bare Ta(110), ordered monolayer of the phosphonic acid C12H27O3P (R-PO(OH)2 → RPO3H* + ½ H2, R = dodecyl) | optB88-vdW on rev-vdW-DF2 geometries (remark: not checked against measurements; a small difference, which magnifies errors) | differential reaction energy per molecule from 3.72 to 4.35 molecules/nm² (negative = favorable) -5.8 eV | differential reaction energy per molecule from 4.35 to 5.21 molecules/nm² (negative = favorable) -3.5 eV
bare a-Al<sub>2</sub>O<sub>3</sub>, inhibitor layer of aniline (bound by aniline → C6H6N* + H*), 1.11 nm² of surface per supercell | r2SCAN+rVV10 (remark: this method missed its lab check on layers' densities and losses; one patch of a glass that a learned potential made) | reaction energy per additional molecule on increasing the coverage from 0 to 0.9 nm⁻² -1.95 eV | reaction energy per additional molecule on increasing the coverage from 0.9 to 1.8 nm⁻² -1.30 eV | reaction energy per additional molecule on increasing the coverage from 1.8 to 2.7 nm⁻² -1.33 eV | reaction energy per additional molecule on increasing the coverage from 2.7 to 3.6 nm⁻² -0.84 eV
bare (101) surface of anatase TiO<sub>2</sub>, ordered monolayer of the phosphonic acid C8H19O3P (R-PO(OH)2 → RPO3H* + H*, R = octyl, H* on a surface anion) | optB88-vdW on rev-vdW-DF2 geometries (remark: not checked against measurements; a small difference, which magnifies errors) | differential reaction energy per molecule from 2.58 to 3.45 molecules/nm² (negative = favorable) -3.0 eV
pristine Ru(0001), ordered monolayer of the carboxylic acid C3H6O2 (R-COOH → RCOO* + ½ H2, R = ethyl) | BEEF-vdW on rev-vdW-DF2 geometries (remark: not checked against measurements; a small difference, which magnifies errors) | differential reaction energy per molecule from 3.97 to 4.54 molecules/nm² (negative = favorable) -1.3 eV | differential reaction energy per molecule from 4.54 to 5.29 molecules/nm² (negative = favorable) -0.6 eV
bare Pt(111) surface, inhibitor layer of (dimethylamino)trimethylsilane (bound by SiMe3(NMe2) → SiC5H14N* + ½ H2), 1.67 nm² of surface per supercell | RPBE//r2SCAN+rVV10 (remark: r2SCAN+rVV10 missed its lab check on layers' densities and losses) | reaction energy per additional molecule on increasing the coverage from 0 to 0.6 nm⁻² 0.71 eV | reaction energy per additional molecule on increasing the coverage from 0.6 to 1.2 nm⁻² 0.98 eV | reaction energy per additional molecule on increasing the coverage from 1.2 to 1.8 nm⁻² 1.21 eV | reaction energy per additional molecule on increasing the coverage from 1.8 to 2.4 nm⁻² 2.21 eV
uncoated TiN(100) substrate, ordered monolayer of the phosphonic acid C4H11O3P (R-PO(OH)2 → RPO3* + H2, R = butyl) | optB88-vdW on rev-vdW-DF2 geometries (remark: not checked against measurements; a small difference, which magnifies errors) | differential reaction energy per molecule from 3.20 to 3.74 molecules/nm² (negative = favorable) -1.0 eV | differential reaction energy per molecule from 3.74 to 4.48 molecules/nm² (negative = favorable) -2.8 eV
a-HfO<sub>2</sub> slab with 6.7 surface OH per nm², inhibitor layer of acetic acid (bound by AcOH + OH* → C2H3O2* + H2O), 1.19 nm² of surface per supercell | rev-vdW-DF2//r2SCAN+rVV10 (remark: r2SCAN+rVV10 missed its lab check on layers' densities and losses; one patch of a glass that a learned potential made) | reaction energy per additional molecule on increasing the coverage from 5 to 5.9 nm⁻² 0.12 eV | reaction energy per additional molecule on increasing the coverage from 5.9 to 6.7 nm⁻² 0.23 eV
bare Cu(111) surface, inhibitor layer of butylsilane (bound by SiH3(nBu) → SiC4H11* + ½ H2), 1.48 nm² of surface per supercell | r2SCAN+rVV10 (remark: this method missed its lab check on layers' densities and losses) | reaction energy per additional molecule on increasing the coverage from 0 to 0.7 nm⁻² -1.20 eV | reaction energy per additional molecule on increasing the coverage from 0.7 to 1.3 nm⁻² -1.17 eV | reaction energy per additional molecule on increasing the coverage from 1.3 to 2 nm⁻² -1.29 eV | reaction energy per additional molecule on increasing the coverage from 2 to 2.7 nm⁻² -1.09 eV | reaction energy per additional molecule on increasing the coverage from 2.7 to 3.4 nm⁻² -0.82 eV | reaction energy per additional molecule on increasing the coverage from 3.4 to 4 nm⁻² -1.25 eV
β-Si3N4(0001) with 6.0 OH and 6.0 NH per nm², ordered monolayer of the silanetriol C12H12O3Si (O-H* + R-Si(OH)3 → O-Si(OH)2R* + H2O, R = biphenyl-4-yl) | rev-vdW-DF2 (remark: not checked against measurements; the silanes aren't cross-linked; a small difference, which magnifies errors) | differential reaction energy per molecule from 2.00 to 4.00 molecules/nm² (negative = favorable) -0.6 eV
methylated amorphous SiO<sub>2</sub> with 2.8 Si-CH<sub>3</sub>/nm² and 1.4 OH/nm² (model of SiOCH), inhibitor layer of phenylphosphonic acid (bound by PhPO3H2 + OH* → PC6H6O3* + H2O), 1.45 nm² of surface per supercell | ωB97M-V//r2SCAN+rVV10 (remark: r2SCAN+rVV10 missed its lab check on layers' densities and losses; another form might fill its gaps; one patch of a glass that a learned potential made; the slab may have a lower form; this layer may not form) | reaction energy per additional molecule on increasing the coverage from 0 to 0.7 nm⁻² -0.70 eV | reaction energy per additional molecule on increasing the coverage from 0.7 to 1.4 nm⁻² 0.39 eV
bare monoclinic WO3(001), ordered monolayer of the alcohol C12H26O (R-OH → RO* + H*, R = dodecyl, H* on a surface anion) | rev-vdW-DF2 (remark: not checked against measurements; a small difference, which magnifies errors; at one density or more, protons moved, so the layer isn't quite the equation's product) | differential reaction energy per molecule from 1.84 to 3.69 molecules/nm² (negative = favorable) -2.4 eV
hydroxylated ZrO<sub>2</sub>(-111) in the monoclinic phase, with 4.5 bridging OH/nm², inhibitor layer of acetic acid (bound by AcOH + OH* → C2H3O2* + H2O), 1.33 nm² of surface per supercell | rev-vdW-DF2//r2SCAN+rVV10 (remark: r2SCAN+rVV10 missed its lab check on layers' densities and losses) | reaction energy per additional molecule on increasing the coverage from 0 to 0.8 nm⁻² -1.00 eV | reaction energy per additional molecule on increasing the coverage from 0.8 to 1.5 nm⁻² -1.02 eV | reaction energy per additional molecule on increasing the coverage from 1.5 to 2.3 nm⁻² -1.03 eV | reaction energy per additional molecule on increasing the coverage from 2.3 to 3 nm⁻² -0.41 eV | reaction energy per additional molecule on increasing the coverage from 3 to 3.8 nm⁻² -0.69 eV | reaction energy per additional molecule on increasing the coverage from 3.8 to 4.5 nm⁻² -0.17 eV
bare W(110) surface, inhibitor layer of butylphosphonic acid (bound by BuPO3H2 → PC4H10O3* + ½ H2), 1.48 nm² of surface per supercell | r2SCAN+rVV10 (remark: this method missed its lab check on layers' densities and losses) | reaction energy per additional molecule on increasing the coverage from 0 to 0.7 nm⁻² -2.98 eV | reaction energy per additional molecule on increasing the coverage from 0.7 to 1.3 nm⁻² -3.01 eV | reaction energy per additional molecule on increasing the coverage from 1.3 to 2 nm⁻² -3.23 eV | reaction energy per additional molecule on increasing the coverage from 2 to 2.7 nm⁻² -3.07 eV | reaction energy per additional molecule on increasing the coverage from 2.7 to 3.4 nm⁻² -3.18 eV | reaction energy per additional molecule on increasing the coverage from 3.4 to 4 nm⁻² -3.24 eV
bare Mo(110), inhibitor layer of butanal (bound by butanal → C4H7O* + ½ H2), 1.54 nm² cell | optB88-vdW//r2SCAN+rVV10 (remark: r2SCAN+rVV10 missed its lab check on layers' densities and losses) | reaction energy per additional molecule on increasing the coverage from 0 to 0.7 nm⁻² -2.13 eV | reaction energy per additional molecule on increasing the coverage from 0.7 to 1.3 nm⁻² -2.15 eV | reaction energy per additional molecule on increasing the coverage from 1.3 to 2 nm⁻² -2.14 eV | reaction energy per additional molecule on increasing the coverage from 2 to 2.6 nm⁻² -2.20 eV | reaction energy per additional molecule on increasing the coverage from 2.6 to 3.9 nm⁻² -1.38 eV | reaction energy per additional molecule on increasing the coverage from 3.9 to 4.6 nm⁻² -0.92 eV
pristine Ag(111), ordered monolayer of the carboxylic acid C9H18O2 (R-COOH → RCOO* + ½ H2, R = octyl) | rev-vdW-DF2 (remark: not checked against measurements; a small difference, which magnifies errors) | differential reaction energy per molecule from 3.97 to 4.63 molecules/nm² (negative = favorable) -0.7 eV | differential reaction energy per molecule from 4.63 to 5.56 molecules/nm² (negative = favorable) -1.2 eV
bare rutile SnO2(110), ordered monolayer of the thiol C4H10S (R-SH → RS* + H*, R = butyl, H* on a surface anion) | rev-vdW-DF2 (remark: not checked against measurements; sensitive to the slab's thickness; a small difference, which magnifies errors) | differential reaction energy per molecule from 2.33 to 3.11 molecules/nm² (negative = favorable) -1.5 eV
pristine Co(0001), ordered monolayer of the phosphonic acid C2H7O3P (R-PO(OH)2 → RPO3H* + ½ H2, R = ethyl) | r2SCAN+rVV10 on rev-vdW-DF2 geometries (remark: not checked against measurements; a small difference, which magnifies errors) | differential reaction energy per molecule from 3.17 to 3.81 molecules/nm² (negative = favorable) -2.6 eV | differential reaction energy per molecule from 3.81 to 4.76 molecules/nm² (negative = favorable) -2.0 eV
bare Cu2O(111), ordered monolayer of the phosphonic acid C11H23O3P (R-PO(OH)2 → RPO3H* + H*, R = undec-10-enyl, H* on a surface anion) | BEEF-vdW on rev-vdW-DF2 geometries (remark: not checked against measurements; a non-stoichiometric surface may be more stable; a small difference, which magnifies errors; at one density or more, not every molecule is bonded to the surface; at one density or more, protons moved, so the layer isn't quite the equation's product; at one density or more, includes a rearrangement of the surface) | differential reaction energy per molecule from 3.23 to 4.84 molecules/nm² (negative = favorable) -0.9 eV
hydroxylated hexagonal La2O3(0001), with 10.0 OH per nm², inhibitor layer of aniline (bound by aniline + OH* → C6H6N* + H2O), 1.20 nm² cell | HSE06-D3(BJ)//r2SCAN+rVV10 (remark: r2SCAN+rVV10 missed its lab check on layers' densities and losses; sensitive to the site; the full layer is unfavourable at 200 °C and 100 Pa; the slab has a lower form) | reaction energy per additional molecule on increasing the coverage from 2.5 to 3.3 nm⁻² 0.49 eV | reaction energy per additional molecule on increasing the coverage from 3.3 to 4.2 nm⁻² 1.01 eV
pristine Rh(111), ordered monolayer of the thiol C4H10S (R-SH → RS* + ½ H2, R = butyl) | r2SCAN+rVV10 on rev-vdW-DF2 geometries (remark: not checked against measurements; a small difference, which magnifies errors) | differential reaction energy per molecule from 4.02 to 4.60 molecules/nm² (negative = favorable) -1.9 eV | differential reaction energy per molecule from 4.60 to 5.36 molecules/nm² (negative = favorable) -1.5 eV